Within transition-state theory on rev-vdW-DF2//r2SCAN+rVV10, the reaction MoH2(C5H5)* + H2 → MoH3* + CpH on hydroxylated monoclinic ZrO2(-111), with 4.5 bridging OH per nm², carrying the product of O-H* + MoCp2H2 → O-MoH2(C5H5)* + CpH (1.33 nm² cell, gas at 10 Pa) (remark: not checked against measurements; the saddle covers only part of the step) is found to have an Arrhenius activation energy for reaction from the adsorbed state (250 °C) of 0.53 eV, a log10[k(250 °C)/s⁻¹] for the adsorbed precursor state reacting of 5.3, a log10 of the reverse rate constant in s⁻¹ at 250 °C of 10.5 and a log10 of the fraction of impinging molecules that react at 250 °C of -14.0.

The reaction Ru(tmm)(CO)3 → Ru(tmm)(CO)2* + CO* (Ru(tmm)(CO)3 = tricarbonyl(trimethylenemethane)ruthenium) at a full inhibitor layer of methanesulfonic acid (bound by MeSO3H → CH3SO3* + ½ H2; 5.6 per nm²) on clean (100) surface of TiN (1.78 nm² cell, gas at 10 Pa) was studied in transition-state theory on optB88-vdW//r2SCAN+rVV10 (remark: not checked against measurements; a surface atom is drawn up, over an unknown barrier; from a constrained structure, not a true saddle; its electronic state is in doubt; the final products' energy is unknown; with estimated vibrations), where its log10 of net reaction events per site per second at 150 °C, disregarding competing reactions equals -67.7, its log10 of net reaction events per site per second at 250 °C, disregarding competing reactions equals -55.2 and its log10 of net reaction events per site per second at 350 °C, disregarding competing reactions equals -46.7.

The reaction MoO2Cl2 → MoO2Cl* + Cl* (with one of the surface's O pulled off it and onto the Mo in the product's settled form) on a-HfO2 surface covered with fluorine at 6.7 atoms/nm² (1.19 nm² cell) was studied in HSE06-D3(BJ)//r2SCAN+rVV10 (remark: r2SCAN+rVV10 missed its lab check on barriers; one patch of a glass that a learned potential made; the slab has a lower form), where its ETS relative to the separated reactants equals -1.06 eV.

Within transition-state theory on rev-vdW-DF2//r2SCAN+rVV10, bis(N,N'-diisopropylacetamidinato)manganese adsorbed on amorphous SiO2 surface bearing 4.1 OH groups per nm² (1.45 nm² cell) (remark: not checked against measurements; one patch of a glass that a learned potential made; the slab has a lower form) is found to have an activation energy for molecular desorption from the Arrhenius equation at 250 °C of 1.52 eV, a decadic logarithm of the molecular desorption rate constant in s⁻¹ at 150 °C of 3.5, a decadic logarithm of the molecular desorption rate constant in s⁻¹ at 250 °C of 7.0, a decadic logarithm of the molecular desorption rate constant in s⁻¹ at 350 °C of 9.3 and a decadic logarithm of the molecular desorption rate constant in s⁻¹ at 450 °C of 11.0.

Within transition-state theory on r2SCAN+rVV10, the reaction Ru(tmm)(CO)3 → Ru(tmm)(CO)2* + CO* (Ru(tmm)(CO)3 = tricarbonyl(trimethylenemethane)ruthenium) at a full inhibitor layer of acetone (bound by acetone → C3H5O* + ½ H2; 4.4 per nm²), less one molecule per cell, on bare Ru(0001) (1.57 nm² cell, gas at 10 Pa) (remark: not checked against measurements; a lower path may exist; from a constrained structure, not a true saddle; the inhibitors move aside, over an unknown barrier; the rate leaves out the wait in a deeper state, so may be far too fast; the top may be a constrained point on the way into the layer; with estimated vibrations) is found to have a base-10 logarithm of the Arrhenius A factor for reaction from the adsorbed precursor state in s⁻¹ at 250 °C of 12.8 and a log10[k(250 °C)/s⁻¹] for the adsorbed precursor state reacting of 7.4.

Tricarbonyl(trimethylenemethane)ruthenium adsorbed on a full inhibitor layer of (dimethylamino)trimethylsilane (bound by SiMe3(NMe2) + H* → SiC3H9* + C2H7N; 2.8 per nm²), less one molecule per cell, on (0001)-oriented wurtzite ZnO with a hydroxyl-terminated surface carrying 5.6 bridged OH groups/nm² (1.44 nm² cell) was studied in transition-state theory on ωB97M-V//r2SCAN+rVV10 (remark: not checked against measurements; the polar slab has an unscreened field; with estimated vibrations), where its activation energy for molecular desorption from the Arrhenius equation at 250 °C equals 0.79 eV, its decadic logarithm of the molecular desorption rate constant in s⁻¹ at 150 °C equals 8.1, its decadic logarithm of the molecular desorption rate constant in s⁻¹ at 250 °C equals 10.0 and its decadic logarithm of the molecular desorption rate constant in s⁻¹ at 350 °C equals 11.2.

The reaction Si-H* + NiCp2 → Si-Ni(C5H5)* + CpH (NiCp2 = bis(cyclopentadienyl)nickel) on Si(100)-(2×1), with one H on each dimer atom (1.18 nm² cell) was studied in r2SCAN+rVV10, where its final-state (FS) bond length of the new Ni–Si bond equals 2.28 Å.

Within rev-vdW-DF2//r2SCAN+rVV10, the reaction Co(CO)3(NO) → Co(CO)3* + NO* at a full inhibitor layer of aniline (bound by aniline → C6H6N* + ½ H2; 5.4 per nm²), less one molecule per cell, on Cu (111), bare (1.48 nm² cell) (remark: not checked against measurements; from a constrained structure, not a true saddle; the top may be a constrained point on the way into the layer) is found to have an ETS relative to the separated reactants of 1.03 eV and a shift of the transition-state energy by the inhibitor, inhibited less uninhibited surface, each at its best site of 1.22 eV.

The initial uptake of GeCl4 with no inhibitor on Si(110), with one H on each top Si atom versus amorphous SiO2 with 4.1 OH per nm² (precursor at 10 Pa) was studied in transition-state theory on r2SCAN+rVV10 (no better than guessing on published processes) (remark: this method missed its lab check on sticking probabilities; first steps on ideal surfaces, not a film's selectivity; one patch of a glass that a learned potential made; the limits are for a further step that takes 1 s or no time; the reference surface relaxed to a lower form; the slab has a lower form; this approach missed its lab check on selectivity; uptake on SiO2 may be too high), where its lower limit of log10 of the uptake rate on Si(110) terminated with H divided by that on SiO2 at 400 °C equals -12.4, its lower limit of log10 of the uptake rate on Si(110) terminated with H divided by that on SiO2 at 500 °C equals -10.7, its lower limit of log10 of the uptake rate on Si(110) terminated with H divided by that on SiO2 at 600 °C equals -9.4, its upper bound on log10 of the ratio of the uptake rate on H-terminated Si(110) to that on SiO2 at 400 °C equals -7.9, its upper bound on log10 of the ratio of the uptake rate on H-terminated Si(110) to that on SiO2 at 500 °C equals -6.8 and its upper bound on log10 of the ratio of the uptake rate on H-terminated Si(110) to that on SiO2 at 600 °C equals -5.9.

Within transition-state theory on r2SCAN+rVV10, the reaction [C4H9S]* + Hf(NMe2)4 → NMe2* + [C4H9S]Hf(NMe2)3 (Hf(NMe2)4 = tetrakis(dimethylamido)hafnium) at a full inhibitor layer of butanethiol (bound by BuSH → C4H9S* + H*; 4.4 per nm²), less one molecule per cell, on clean NiSi(010) facet (space group No. 62 in the Pnma setting, shortest lattice vector b) (1.13 nm² cell, gas at 10 Pa) (remark: not checked against measurements; crowded by its periodic images; from a constrained structure, not a true saddle; the reference layer relaxed to a lower form; the slab has a lower form; with estimated vibrations) is found to have an Arrhenius activation energy for reaction from the adsorbed state (250 °C) of 1.83 eV, a base-10 logarithm of the Arrhenius A factor for reaction from the adsorbed precursor state in s⁻¹ at 250 °C of 8.2 and a log10[k(250 °C)/s⁻¹] for the adsorbed precursor state reacting of -9.4.

The reaction HfCp(OMe)3 → C8H13HfO3* + H* (by C-H scission; HfCp(OMe)3 = (cyclopentadienyl)trimethoxohafnium) at a full inhibitor layer of acetic acid (bound by AcOH → C2H3O2* + ½ H2; 7.4 per nm²), less one molecule per cell, on W (110), bare (1.48 nm² cell) was studied in rev-vdW-DF2//r2SCAN+rVV10 (remark: not checked against measurements), where its Ea from the adsorbed state equals 2.01 eV.

Within transition-state theory on rev-vdW-DF2//r2SCAN+rVV10, dichlorobis(cyclopentadienyl)hafnium adsorbed on bare c-TaN(100) (distorted) (1.54 nm² cell) (remark: not checked against measurements; a structure isn't fully relaxed; its electronic state is in doubt; the ideal slab's distortion is peculiar to this cell) is found to have an activation energy for molecular desorption from the Arrhenius equation at 250 °C of 2.12 eV, a decadic logarithm of the molecular desorption rate constant in s⁻¹ at 150 °C of -6.6, a decadic logarithm of the molecular desorption rate constant in s⁻¹ at 250 °C of -1.8, a decadic logarithm of the molecular desorption rate constant in s⁻¹ at 350 °C of 1.5 and a decadic logarithm of the molecular desorption rate constant in s⁻¹ at 450 °C of 3.8.

Within transition-state theory on optB88-vdW//r2SCAN+rVV10, H2 adsorbed on amorphous TiO2 with an OH density of 4.1 per nm², holding the product of O-H* + MoOCl4 → O-MoOCl3* + HCl (1.46 nm² cell, gas at 10 Pa) (remark: not checked against measurements; one patch of a glass that a learned potential made) is found to have a base-10 logarithm of the equilibrium fractional coverage of the intact adsorbate at 250 °C, without reactions of -7.3.

The reaction O-[C4H11Si]* + MoO2Cl2 → O-MoOCl2(O[C4H11Si])* at a full inhibitor layer of butylsilane (bound by SiH3(nBu) + H* → SiC4H11* + H2; 2.7 per nm²), less one molecule per cell, on amorphous Al2O3 surface bearing 7.2 OH groups per nm² (1.11 nm² cell, gas at 10 Pa) was studied in transition-state theory on r2SCAN+rVV10 (remark: not checked against measurements; an unconfirmed saddle; one patch of a glass that a learned potential made; the slab has a lower form; the top may be a constrained point on the way into the layer; with estimated vibrations), where its base-10 logarithm of the Arrhenius A factor for reaction from the adsorbed precursor state in s⁻¹ at 400 °C equals 13.1 and its log10[k(400 °C)/s⁻¹] for the adsorbed precursor state reacting equals 7.4.

The initial uptake of bis(tert-butylimido)bis(dimethylamido)molybdenum with no inhibitor on bare Co(0001) vs. a-SiO2 (4.1 OH/nm²) (precursor at 10 Pa) was studied in transition-state theory on rev-vdW-DF2//r2SCAN+rVV10 (no better than guessing on published processes) (remark: this method missed its lab check on sticking probabilities; first steps on ideal surfaces, not a film's selectivity; one patch of a glass that a learned potential made; the slab has a lower form; this approach missed its lab check on selectivity; uptake on Co(0001) may be too high; uptake on SiO2 may be too high), where its base-10 logarithm of the uptake rate on Co(0001) relative to SiO2 at 150 °C equals 0.0, its base-10 logarithm of the uptake rate on Co(0001) relative to SiO2 at 250 °C equals 0.0 and its base-10 logarithm of the uptake rate on Co(0001) relative to SiO2 at 350 °C equals 0.0.

Within rev-vdW-DF2//r2SCAN+rVV10, the reaction Ru(cymene)(chd) → C16H21Ru* + H* (by C-H scission; Ru(cymene)(chd) = (1,3-cyclohexadiene)(p-cymene)ruthenium) on Mo (110), bare (1.12 nm² cell) (remark: r2SCAN+rVV10 missed its lab check on barriers; crowded by its periodic images; the adsorbed molecule has a nearly broken bond) is found to have an Ea from the adsorbed state of 1.72 eV.